At the HSE06 level, Na₃TaSe₄ (No. 121) shows a volumetric mass density of 3.607 g/cm^3, a mean nearest-neighbour distance of 2.588 Å, a unit-cell parameter a of 6.478 Å, a lattice parameter c of 12.41 Å and a mean first-shell distance at the Se site of 2.393 Å. According to PBEsol, Y₆O₆TeS₂ (No. 162) has a volumetric mass density of 5.378 g/cm^3, a mean nearest-neighbour distance of 2.366 Å, a unit-cell parameter a of 6.587 Å, a lattice parameter c of 6.749 Å and an average Y-site bond length (4 nearest neighbors) of 2.266 Å. At the HSE06 level, Fe₄As₃PSe₄ (No. 2) (P1̄ ordered phase, 40% dissimilar pairs) shows a volumetric mass density of 7.303 g/cm^3, a mean nearest-neighbour distance of 2.310 Å, a unit-cell parameter a of 6.412 Å, a length of lattice vector b of 8.180 Å and a lattice parameter c of 8.223 Å. According to r²SCAN, Ba₆W₃O₁₄ (No. 143) has a volumetric mass density of 6.360 g/cm^3, a mean nearest-neighbour distance of 2.083 Å, a unit-cell parameter a of 9.704 Å, a lattice parameter c of 5.121 Å and a mean first-shell distance at the W site of 1.892 Å. According to PBEsol, Ag₃VS₃Te (No. 160) has a volumetric mass density of 4.774 g/cm^3, a mean nearest-neighbour distance of 2.356 Å, a unit-cell parameter a of 8.655 Å, a lattice parameter c of 9.626 Å and an average Ag-site bond length (6 nearest neighbors) of 2.665 Å. According to r²SCAN+rVV10, TiMo₂TaO₈ (No. 187) has a volumetric mass density of 6.617 g/cm^3, a mean nearest-neighbour distance of 2.033 Å, a unit-cell parameter a of 2.863 Å, a lattice parameter c of 19.39 Å and an average O-site bond length (3 nearest neighbors) of 2.033 Å. At the PBEsol level, Pb₃Ge₅Se₂Te₆ (No. 8) shows a volumetric mass density of 7.167 g/cm^3, a mean nearest-neighbour distance of 2.855 Å, a unit-cell parameter a of 7.460 Å, a length of lattice vector b of 4.237 Å, a lattice parameter c of 28.06 Å and a lattice angle β of the conventional cell of 94.49 degrees. According to PBEsol, hcp In (P63/mmc) has a volumetric mass density of 7.390 g/cm^3, a mean nearest-neighbour distance of 3.274 Å, a unit-cell parameter a of 3.361 Å, a lattice parameter c of 5.274 Å and an average In-site bond length (12 nearest neighbors) of 3.318 Å. In experiments on In (face-centred tetragonal, I4/mmm), the density is 7.3 g/cm³ (293.2 K).